Calculated properties

rhombohedral CsTe2O6 (space group R-3m)
functional: r2SCAN
ε_s: 22.1

NaI·2H2O (space group P-1)
functional: r²SCAN and r²SCAN+rVV10
ε_s: 4.7

triclinic Ba2V2O7 (barium pyrovanadate) (space group P-1)
functional: r2SCAN
ε_s: 14.3

hexagonal K6CdO4 (space group P63mc)
functional: r2SCAN
ε_s: 9.2